DFT results

When fluorinated anatase TiO2(101), with 5.2 terminal F and 5.2 bridging F per nm², after adsorbing 3.4 HF per nm² (1.16 nm² cell) is calculated with r2SCAN+rVV10 (remark: a rebuilt layer, which a real surface needn't reach), the mean Bader charge before the modification, lifted surface Ti bonded to 3 F of the added atoms is 2.42 e, the mean Bader charge after the modification, lifted surface Ti bonded to 3 F of the added atoms is 2.48 e, the mean length of the intact back bonds to F, O before the modification (lifted surface Ti bonded to 3 F of the added atoms) is 1.979 Å and the mean length of the intact back bonds to F, O after the modification (lifted surface Ti bonded to 3 F of the added atoms) is 2.138 Å.
When a reconstructed α-cristobalite SiO2(101) with NH2, after adsorbing 3.7 HF per nm² (1.63 nm² cell) is calculated with r2SCAN+rVV10 (remark: the surface is metastable, as it has a lower form), the initial-state mean Bader charge of the surface silicon atoms that go on to bond 1 added F is 3.33 e, the Q_Bader (mean, after modification) of surface Si bonded to 1 added F is 3.37 e, the mean d(Si–O) of intact back bonds, pre-modification, surface Si receiving 1 added F is 1.623 Å and the mean Si–O back-bond length after modification, intact back bonds of surface Si bonded to 1 added F is 1.607 Å.
When a rearranged form of bare C54-TiSi2(001), after adsorbing 7.7 S per nm² (1.57 nm² cell) is calculated with r2SCAN+rVV10 (remark: a rebuilt layer, which a real surface needn't reach), the initial-state mean Bader charge of the surface silicon atoms that go on to bond 1 added S is -0.63 e, the Q_Bader (mean, after modification) of surface Si bonded to 1 added S is 0.11 e, the mean length of the intact back bonds to Si, Ti before the modification (surface Si bonded to 1 S of the added atoms) is 2.568 Å and the mean length of the intact back bonds to Si, Ti after the modification (surface Si bonded to 1 S of the added atoms) is 2.619 Å.
We ran r2SCAN+rVV10 on the clean Au(111) surface after uptake of 10.3 Cl atoms/nm² (0.87 nm² cell) (remark: a rebuilt layer, which a real surface needn't reach) and found that its mean Bader charge before the modification, lifted surface Au bonded to 4 Cl of the added atoms is -0.04 e and its mean Bader charge after the modification, lifted surface Au bonded to 4 Cl of the added atoms is 0.84 e.
We ran r2SCAN+rVV10 on initially bare Ir(111), after adsorbing 23.6 O per nm² (0.76 nm² cell) (remark: a rebuilt layer, which a real surface needn't reach; r2SCAN+rVV10's magnetism here may be an artefact) and found that its initial-state mean Bader charge of the surface iridium atoms that go on to bond 1 added O is 0.05 e, its Q_Bader (mean, after modification) of surface Ir bonded to 1 added O is 0.26 e, its avg. Ir-Ir back bond length, surface before modification, intact bonds, surface Ir with 1 added O is 2.709 Å and its average length of the unbroken Ir–Ir back bonds after surface modification, for surface Ir atoms with 1 added O attached is 2.690 Å.
When H-adsorbed ZrN(100) (θ = 4.8 H/nm², initially adsorbate-free surface) (0.84 nm² cell) is calculated with r2SCAN+rVV10 (remark: a rebuilt layer, which a real surface needn't reach), the initial-state mean Bader charge of the surface zirconium atoms that go on to bond 1 added H is 1.99 e, the Q_Bader (mean, after modification) of surface Zr bonded to 1 added H is 2.15 e, the mean d(Zr–N) of intact back bonds, pre-modification, surface Zr receiving 1 added H is 2.268 Å and the mean Zr–N back-bond length after modification, intact back bonds of surface Zr bonded to 1 added H is 2.280 Å.
When bixbyite-type Y2O3(111) prehydroxylated with 3.1 OH/nm² in bridge sites, after uptake of 2.1 HCl/nm² (1.94 nm² cell) is calculated with r2SCAN+rVV10 (remark: a rebuilt layer, which a real surface needn't reach), the initial-state mean Bader charge of the surface oxygen atoms that go on to bond 1 added H is -1.47 e, the Q_Bader (mean, after modification) of surface O bonded to 1 added H is -1.36 e, the mean d(O–Y) of intact back bonds, pre-modification, surface O receiving 1 added H is 2.235 Å and the mean O–Y back-bond length after modification, intact back bonds of surface O bonded to 1 added H is 2.451 Å.
When H-adsorbed cubic TaN(100) (θ = 10.4 H/nm², initially adsorbate-free surface) (0.77 nm² cell) is calculated with r2SCAN+rVV10 (remark: a rebuilt layer, which a real surface needn't reach; the slab may be too thin; the starting surface has a lower form), the mean Bader charge before the modification, lifted surface Ta bonded to 4 H of the added atoms is 1.66 e, the mean Bader charge after the modification, lifted surface Ta bonded to 4 H of the added atoms is 1.22 e, the mean d(Ta–N) of intact back bonds before modification (lifted surface Ta bearing 4 added H) is 2.325 Å and the average length of the remaining back bonds to N on the modified surface, for lifted surface Ta binding 4 added H is 2.137 Å.
We ran r2SCAN+rVV10 on β-Si3N4(0001) with 6.0 OH and 6.0 NH per nm², after adsorbing 2.7 HCl per nm² (1.50 nm² cell) (remark: a rebuilt layer, which a real surface needn't reach; the starting surface has a lower form) and found that its initial-state mean Bader charge of the surface silicon atoms that go on to bond 1 added Cl is 3.22 e, its Q_Bader (mean, after modification) of surface Si bonded to 1 added Cl is 3.18 e, its mean d(Si–N) of intact back bonds, pre-modification, surface Si receiving 1 added Cl is 1.735 Å and its mean Si–N back-bond length after modification, intact back bonds of surface Si bonded to 1 added Cl is 1.720 Å.
We ran r2SCAN+rVV10 on Si(111):H with one H on every top-layer Si atom, after uptake of 2.6 HCl per nm² (1.15 nm² cell) (remark: a rebuilt layer, which a real surface needn't reach) and found that its initial-state mean Bader charge of the surface silicon atoms that go on to bond 1 added H is 0.45 e and its Q_Bader (mean, after modification) of surface Si bonded to 1 added H is 1.15 e.
When initially bare Cu2O(111), after adsorbing 7.3 HBr per nm² (1.24 nm² cell) is calculated with r2SCAN+rVV10 (remark: a rebuilt layer, which a real surface needn't reach), the mean Bader charge before the modification, lifted surface Cu bonded to 3 Br of the added atoms is 0.53 e, the mean Bader charge after the modification, lifted surface Cu bonded to 3 Br of the added atoms is 0.53 e, the mean d(Cu–O) of intact back bonds before modification (lifted surface Cu bearing 3 added Br) is 1.802 Å and the average length of the remaining back bonds to O on the modified surface, for lifted surface Cu binding 3 added Br is 2.127 Å.